Compound & Case & Method & Remark & Result \\
\hline
As₂Se₃ in non-crystalline form & reaction As-Se + NH3 → As-NH2 + H-Se of one molecule with one As-Se bond, at one 2.46 Å bond picked for a low transition state, with the attacked As bonded to 3 Se, and the leaving Se to 2 As at an angle of 91° to the bond & r²SCAN+rVV10 & this method missed its lab check on reaction energies; a learned potential made the glass & reaction energy relative to the gas-phase molecule and the pristine glass (negative = exothermic) 0.42 eV \\
amorphous Si2N2O with 1.7 NH2, 3.4 OH and 3.4 NH per nm² & etch step (*N)(*O)2SiF + HCl(g) → (*O)2SiClF···*NH (HCl adding across the Si-N back bond), at the Si that starts bonded to F at 1.59, O at 1.62, O at 1.62 and N at 1.70 Å, 1.18 nm² cell & RPBE//r²SCAN+rVV10 & not checked against measurements; one patch of a glass that a learned potential made; one site of one small amorphous model; the surface is metastable, as it has a lower form & relative energy of the product at the best site found (separated reactants as zero) 0.24 eV \\
the reaction Ti(N(CH3)2)3(Cp)* → Ti(cyclo[CCHCHCHCH])(N(CH3)2)3* + H* on N/Ti-terminated TiN(100) & - & RPBE//rev-vdW-DF2 & this method puts whole depositions too far uphill & ΔE_rxn (species adsorbed separately) -0.51 eV \\
MoCl₅* + H* → MoCl₄* + HCl* over the Mo/Si-terminated (110) face of tetragonal MoSi₂ & - & rev-vdW-DF2 & this method puts whole depositions too far uphill & ΔE_rxn (species adsorbed separately) 0.64 eV \\
H₂* → 2 H* on the (110) facet of CoAl, Al/Co-terminated and precovered with 3.3 N(CH₃)₂ per nm² & 0.91 nm² cell & RPBE//rev-vdW-DF2 & not checked against measurements & ΔE_rxn (species adsorbed separately) -1.21 eV \\
α-cristobalite SiO2(101) with 4.9 single silanols per nm² & reaction O-SiHCl2* + O → O-SiCl2* + OH (hydrogen abstraction by a radical; following O-H* + SiHCl3 → O-SiHCl2* + HCl; the grafted Si is bonded to one O of the surface), 1.63 nm² cell & HSE06-D3(BJ)//r²SCAN+rVV10 & not checked against measurements & E(separated products) − E(separated reactants) at the best site found -0.55 eV \\
Si(111) with every top Si atom bearing a single H & etch step (*Si)SiF3 + F(g) → *Si• + SiF4(g) (F• breaking the last Si-Si back bond), 1.15 nm² cell & rev-vdW-DF2//r²SCAN+rVV10 & not checked against measurements; its electronic state is in doubt & energy change from the separated reactants to the products as adsorbed, desorption not included -4.03 eV; E_des(product) 0.20 eV \\
the reaction Si3H8* → SiH3SiH2* + SiH3* on Si-terminated TaSi2(10-12) precovered with 3.9 N(CH3)2 per nm² & 1.53 nm² cell & rev-vdW-DF2 & not checked against measurements; an adsorbed state may be short-lived; it may split as it lands; the surface itself rearranges; the layer rearranges into a higher form than its reference, and a lower one may exist & ΔE_rxn (species adsorbed separately) -0.98 eV \\
β-Si3N4(0001) with 6.0 Cl and 6.0 NH per nm² & etch step (*N)2(*NH)SiCl + HF(g) + NH3(g) → (*N)2SiClF + *NH2 + NH3(g) (HF breaking the Si-N back bond (to *NH), with NH3 as the proton's relay), 1.50 nm² cell & r²SCAN+rVV10 & not checked against measurements; other bonds change too; the path runs on past a lower adduct & reaction energy from separated reactants to separated products 1.29 eV; energy of reaction from infinitely separated reactants to surface-bound products prior to desorption 1.07 eV; E_des of the gaseous product 0.23 eV \\
HCOOH* → COOH* + H* on Ru(101̄5) precovered with 0.6 cymene nm⁻² & 1.69 nm² cell, cymene: p-cymene & optB88-vdW//rev-vdW-DF2 & not checked against measurements; an adsorbed state may be short-lived; the search may have missed a lower arrangement of the layer & ΔE_rxn (species adsorbed separately) -0.57 eV \\
decomposition of adsorbed Mo(NH₂)(PF₃)₄ to adsorbed Mo(NH₂)(PF₃)₃ and PF₃ over the Mo/N-terminated (001) surface of β-Mo₂N & - & RPBE//rev-vdW-DF2 & this method puts whole depositions too far uphill & ΔE_rxn (species adsorbed separately) -1.10 eV \\
La₂Si₂O₇ in non-crystalline form & reaction Si-O + H2S → Si-SH + H-O of one molecule with one Si-O bond, lowest found in a search over such bonds & rev-vdW-DF2 on r²SCAN+rVV10 geometries & the same calculation in r2SCAN+rVV10 missed its lab check on reaction energies; a learned potential made the glass; the search is unsure in glasses with a metal; the attacked bond doesn't fully break & reaction energy relative to the gas-phase molecule and the pristine glass (negative = exothermic) 0.63 eV \\